Simulation summary

* tetragonal CdAgCu (space group I4mm, tetragonal): GGA-PBEsol lowest zone-centre optic mode frequency (negative when imaginary) 120.4 cm-1, ρ$_{ab}$ (phonon-limited, 300 K) 4.297 micro-ohm cm, phonon-limited resistivity along the c axis at 300 K 5.381 micro-ohm cm, electron-phonon interaction constant lambda 0.290, electron mean free path (EMFP) at 300 K 18.63 nm